Simulation summary

The reaction GeH4(g) → GeH3* + H* (dissociative adsorption) at the two atoms of one dimer (bare Ge and bare Ge) on clean strained Ge(001)-(2×1), ε∥ = −3.0% (periodic surface cell, 2.41 nm²) was studied in r2SCAN+rVV10, where its Ge–Ge distance for the bond formed in the reaction, in the product equals 2.41 Å and its length of the newly formed H-Ge bond in the product equals 1.54 Å.